Crystal  Space group  Theory  Photon energy hν at the 1 per micron onset of direct absorption [eV]  Calculated absorption edge offset above E<sub>g</sub> [eV]  Photon energy hν at the 10 per micron onset of direct absorption [eV]  α<sub>direct</sub> at λ = 589 nm [per μm]  Maximum theoretical PV efficiency for a 0.5-micrometer-thick absorber (direct absorption only) [%]
Na2Ni3F8  C2/m  r²SCAN+U shifted to the HSE06 gap  6.38  0.22  8.10  0.00  0.0
NbON  C2/m  r²SCAN shifted to the HSE06 gap  2.90  0.21  3.06  0.00  5.3
Tl₃UCl₇  P1  r²SCAN+U shifted to the HSE06 gap  3.66  0.72  4.84  0.00  1.7
FrRb<sub>4</sub>Br<sub>5</sub>  Immm  r²SCAN+rVV10 shifted to the HSE06 gap  5.38  0.12  6.23  0.00  0.0
MgAu2F8  C2/m  r²SCAN+rVV10 shifted to the HSE06 gap  3.96  0.28  5.99  0.00  0.2
Sr4Nb2O9  P-1  r²SCAN shifted to the HSE06 gap  4.06  1.02  5.00  0.00  0.5
CsTlPdCl4  Pmmm  r²SCAN+rVV10 shifted to the HSE06 gap  4.21  1.43  4.54  0.00  0.6
Cs2Ag2MnCl6  C2/m  r²SCAN+U+rVV10 shifted to the HSE06 gap  4.01  0.45  4.48  0.00  0.1
RbSrPO4  Pnma  r²SCAN shifted to the HSE06 gap  7.74  0.70  8.44  0.00  0.0
RbCuMgSe<sub>2</sub>  Cmme  r²SCAN+rVV10 shifted to the HSE06 gap  3.46  0.16  4.22  0.00  1.5
tetragonal YOF  -  r²SCAN shifted to the HSE06 gap  6.74  0.29  7.66  0.00  0.0
C<sub>12</sub>H<sub>14</sub>Br<sub>2</sub>SiZr  C2/c  r²SCAN+rVV10 shifted to the HSE06 gap  3.56  0.04  4.08  0.00  1.0